## CdSnZn2Te4 (space group I-4, No. 82), substitutional In on the Cd site, 1 of 4 replaced
hybrid DFT (HSE06) results
calculated E_gap (HOMO-LUMO): 0.000 eV

## Ru3Te8 (space group R-3, No. 148)
SCAN+rVV10 results
calculated E_gap (HOMO-LUMO): 0.000 eV

## Zr2SnPtSe8 (space group P3m1, No. 156), neutral Pt-on-Zr antisite defect (site 1 of 2), 36-atom host supercell
rev-vdW-DF2 results
calculated E_gap (HOMO-LUMO): 0.143 eV

## tetragonal lanthanum vanadate, substitutional Pt on the vanadium site, with 25% platinum
optB88-vdW results
calculated E_gap (HOMO-LUMO): 0.090 eV

## stannite copper zinc germanium selenide, substitutional Hf on the Zn site, 1 of 4 replaced
hybrid DFT (HSE06) results
calculated E_gap (HOMO-LUMO): 0.000 eV

## In4AlP2As3 (space group P1), neutral In vacancy (site 2 of 4), 30-atom cell
DFT (PBEsol) results
calculated E_gap (HOMO-LUMO): 0.000 eV

## epsilon-iron monosilicide, substitutional Sn on the Fe site, with 3.12% tin
DFT (PBEsol) results
calculated E_gap (HOMO-LUMO): 0.000 eV

## Hf2ZrS2Se4 (space group P3m1, No. 156), substitutional Mo on the Zr site, 1 of 4 replaced
DFT-LDA results
calculated E_gap (HOMO-LUMO): 0.000 eV

## Cu3P2O8 (space group R3), Sb substituting for P (site 2 of 2), 1 in 4
hybrid DFT (HSE06) results
remark: not the ground state
calculated E_gap (HOMO-LUMO): 2.914 eV
cell spin magnetic moment: 6 Bohr magnetons
maximum local spin moment: 0.768 Bohr magnetons

## In2NP (space group Cm, No. 8), substitutional Se on the P site (site 3 of 3), 1 of 9 replaced
hybrid DFT (HSE06) results
calculated E_gap (HOMO-LUMO): 0.000 eV

## B1 lead telluride
PBEsol+SOC results
calculated E_gap (HOMO-LUMO): 0.023 eV

## In3Ga5N4As4 (space group P3m1), Zn substituting for Ga (site 2 of 5), 20% Zn
hybrid DFT (HSE06) results
calculated E_gap (HOMO-LUMO): 0.000 eV

## CdHgSeTe (space group P-4m2, No. 115), substitutional As on the Te site (next to 4 Hg), 1 of 8 replaced
DFT (r2SCAN) results
calculated E_gap (HOMO-LUMO): 0.000 eV

## AgCu2PS4 (space group Pmn21), Hg substituting for Ag, 1 in 4
DFT (PBEsol) results
calculated E_gap (HOMO-LUMO): 0.000 eV

## Mg12CSe11 (space group Cc), middle pair
r²SCAN0 results
calculated E_gap (HOMO-LUMO): 3.061 eV
cell spin magnetic moment: 4 Bohr magnetons
maximum local spin moment: 1.252 Bohr magnetons

## InGaB2P4 (space group Amm2, No. 38), substitutional Pb on the In site, 1 of 4 replaced
hybrid DFT (HSE06) results
calculated E_gap (HOMO-LUMO): 0.000 eV

## H8CdCuO4Cl4 (space group P-1)
hybrid DFT (HSE06) results
calculated E_gap (HOMO-LUMO): 3.327 eV
maximum local spin moment: 0.736 Bohr magnetons

## CdHg4Te5 (space group I-4)
hybrid DFT (HSE06) results
calculated E_gap (HOMO-LUMO): 0.200 eV

## chalcopyrite zinc germanium arsenide, substitutional Ta on the Zn site, 1 of 8 replaced
mTASK results
remark: doubtful: the moment doesn't fit the electron count, so bands are partly filled on this k-mesh
calculated E_gap (HOMO-LUMO): 0.000 eV

## In3AlAs2Sb2 (space group Cm, No. 8), substitutional Te on the Sb site (site 3 of 4), 1 of 8 replaced
DFT (PBEsol) results
calculated E_gap (HOMO-LUMO): 0.000 eV

## SnSb4Se7 (space group P-3m1, No. 164)
DFT-LDA results
calculated E_gap (HOMO-LUMO): 0.029 eV

## Ba2AgSbO6 (space group I4/m), neutral O vacancy (5-fold site), 50-atom cell
r²SCAN+D3(BJ) results
calculated E_gap (HOMO-LUMO): 0.170 eV

## rhombohedral graphite (carbon), substitutional Li, 1 of 50 replaced
r²SCAN+rVV10 results
calculated E_gap (HOMO-LUMO): 0.191 eV
calculated maximum gap around the Fermi energy: 0.244 eV
expt.: C (diamond, Fd-3m): band gap = 5.47 eV (undoped)

## Ga6N3P2As (space group C222, No. 21), substitutional Hg on the Ga site (site 2 of 2), with 8.33% mercury
rVV10 results
calculated E_gap (HOMO-LUMO): 0.000 eV

## BaP2O4H4 (space group Ccce, No. 68), neutral vacancy on the H sublattice, 44-atom host supercell
DFT-LDA results
calculated E_gap (HOMO-LUMO): 0.875 eV

## SnGe8Si3 (space group P1, No. 1), substitutional Al on the Ge site (site 6 of 8), 1 of 16 replaced
DFT-LDA results
calculated E_gap (HOMO-LUMO): 0.000 eV

## VIn7Se8 (space group P-6m2, No. 187), small pair separation
DFT-LDA results
calculated E_gap (HOMO-LUMO): 0.043 eV

## WO3 (space group Pm-3m), Ir substituting for W, 1 in 8
MS0 results
remark: doubtful: the moment doesn't fit the electron count, so bands are partly filled on this k-mesh
calculated E_gap (HOMO-LUMO): 0.000 eV

## Sn3Ge4S3Se4 (space group Cm, No. 8), substitutional Li on the Ge site (site 2 of 4), 1 of 12 replaced
hybrid DFT (HSE06) results
calculated E_gap (HOMO-LUMO): 0.000 eV

## Sb4Te3 (space group C2/m)
r²SCAN+rVV10 results
calculated E_gap (HOMO-LUMO): 0.000 eV

## ordered Ge0.75Si0.25 (space group Pmc2_1, No. 26), neutral vacancy on the Si sublattice, 32-atom host supercell
DFT (r2SCAN) results
calculated E_gap (HOMO-LUMO): 0.000 eV

## Pb2SeTe (space group Pmmn), I substituting for Te, 1 in 8
vdW-DF2 results
calculated E_gap (HOMO-LUMO): 0.000 eV